an O vacancy filled by one H in amorphous In-Al-Zn oxide, In:Al:Zn atomic ratio 3:1:2 (defect charge +1, H bridging two In at 1.88 and 1.92 Å, H to nearest O 2.44 Å) was studied in r²SCAN (remark: a learned potential made the glass; this method's wavenumbers just missed their lab check), where its harmonic ν$_{max}$ of H equals 1405 cm-1 and its q$_{Bader}$(H) equals -0.45 e.
Within r²SCAN on r²SCAN+rVV10 geometries, a Sn atom (in C4H12N2Sn; bonded to 2 N, and to N of the surface) of reacted Sn(NMe2)4 (split into C4H12N2Sn (on Al and N), C2H6N (on Al and N) and C2H6N (on Al)) on bare, unpassivated (10$\bar{1}$0) AlN (coverage 0.59 × 10¹⁴ cm⁻²) (remark: other products may be lower) is found to have a ground-state Bader charge of Sn of 1.16 e, a net Bader charge of the core-ionized tin atom, core-hole charge included of 1.46 e and a screening electrons gained by the adsorbate with the core hole (Bader count, which overstates charge transfer) of 0.29.
Within DD-r²SCAN + one-dimensional multiphonon theory with HSE06 coupling, Ge substituting for Al in aluminum arsenide (AlAs) (spin-polarized, total moment 0 μB at charge state +1 and 1 μB at charge state 0) (remark: from an extrapolated curve; other routes probably dominate; such values missed their lab check badly, and real capture can be far faster) is found to have a direct non-radiative multiphonon capture cross-section for electrons at 300 K, defect initially in charge state +1 of 2.2e-19 cm².
Within RPBE//rev-vdW-DF2, the reaction Ir(EtCp)(CO)2* → Ir(EtCp)(CO)* + CO* on Ir(111) precovered with 5.6 NH per nm² (1.61 nm² cell) (remark: the layer has a lower arrangement that the search missed; the barrier may be too high, as the path starts above the reactants' lowest state; the layer rearranges into a higher form than its reference, and a lower one may exist; the search may have missed a lower arrangement of the layer) is found to have an E$_a$,app (from the gas-phase reactant) of 0.93 eV.
The N-Ti pair (N$_{\mathrm{i}}$–Ti$_{\mathrm{Hf}}$) in baddeleyite-type hafnia (net magnetization 0 μB (q = -1), 1 μB (q = -2), metastable geometry for q = -1) was studied in HISS (remark: one charge is never the lowest (negative U); the host also self-traps holes; such values missed their lab check), where its free-to-bound emission linewidth at 0 K (hole capture in charge state -2) equals 0.56 eV.
substitutional Zr at the Si site 5.4 Å below the Sc-terminated ScSi(010) surface (unit-cell axes c < a < b) was studied in rev-vdW-DF2 (remark: this method missed its lab check on pure metals; run without spin, though it may be magnetic), where its formation energy of substitutional Zr on the Si site (referenced to the elemental solids) equals 3.67 eV.
the cleavage of cyclo[C(CH$_3$)(SiH$_2$)CHCHCHCH]* to cyclo[C(CH$_3$)(SiH)CHCHCHCH]* + H* on HfSi(210), Si termination, with axis lengths b < c < a was studied in rev-vdW-DF2, where its stretched Si-H bond length in the TS geometry (bond breaking) equals 2.16 angstrom, its modulus of the imaginary harmonic frequency of the transition structure on a rigid slab equals 762 cm-1, its q$_{Bader}$(ads) at the TS equals -0.76 e and its zero-point energy correction to the forward activation energy equals -0.08 eV.
Within transition-state theory with Eckart tunneling on r²SCAN-D4//ωB97X-D3(BJ), the gas-phase abstraction Rh(EtCp)(cod) + OH → Rh(cyclo[CH2CH2CHCHCH2CHCHCH])(EtCp) + H2O (cod: 1,5-cyclooctadiene) (remark: not checked against measurements) is found to have a log10 k at 100 °C (high-pressure limit, k in cm³ molecule⁻¹ s⁻¹) of -10.4, a log10 k at 200 °C (high-pressure limit, k in cm³ molecule⁻¹ s⁻¹) of -10.9, a log10 k at 300 °C (high-pressure limit, k in cm³ molecule⁻¹ s⁻¹) of -11.2 and a log10 k at 400 °C (high-pressure limit, k in cm³ molecule⁻¹ s⁻¹) of -11.4.
Within r²SCAN with a full core hole, an O atom (neighbours Ga at 1.92 Å (which has 5 O), In at 2.08 Å (5 O), In at 2.10 Å (5 O)) in amorphous In-Ga oxide (In:Ga = 1:1) (defect-free, quenched sample 6, 1 eV broadening, energy scale calibrated to ZnO's measured peak) (remark: not checked against measurements; a learned potential made the glass) is found to have a maximum cross-section σ$_{max}$ of the 1st of 3 O K-edge absorption peaks of 0.86 Mb, a peak absorption cross section at the oxygen K edge (2nd peak out of 3) of 1.03 Mb and an O K-edge absorption cross section at the 3rd of 3 peaks of 0.46 Mb.
the reaction O3* → O2* + O* on Ru(10-15) precovered with 8.9 O per nm² (1.35 nm² cell) was studied in rev-vdW-DF2 (remark: this method missed its lab check on clean surfaces' barriers; the layer rearranges into a higher form than its reference, and a lower one may exist; the search may have missed a lower arrangement of the layer; the barrier may be far too high, as the top wasn't joined to the reactant; no saddle, as the path falls straight to the products), where its E$_{max}$(proposed path) − E(separately adsorbed products) equals 2.72 eV.
Within HSE06-D3//r²SCAN+rVV10, SiMe3(NHSiMe3) adsorbed on bare bixbyite In2O3(111) (coverage 0.56 per nm², intact) (remark: not checked against measurements; at best metastable, as a reacted form is lower in r2SCAN+rVV10) is found to have an electronic adsorption energy ΔE$_{ads}$, exothermic negative of -1.52 eV.
Within BEEF-vdW on rev-vdW-DF2 geometries, an ordered monolayer of the aminosilane C10H16F9NSi (O-H* + R-SiMe2(NMe2) → O-SiMe2R* + HNMe2, R = 1H,1H,2H,2H-perfluorohexyl) on hydroxylated α-Al2O3(0001), with 15.3 bridging OH per nm² (2.04 molecules per nm², 2 per cell) (remark: not checked against measurements) is found to have a per-molecule reaction energy ΔE$_r$ (from the uncoated surface and gaseous reactant, ΔE$_r$ < 0 favorable) of -0.50 eV.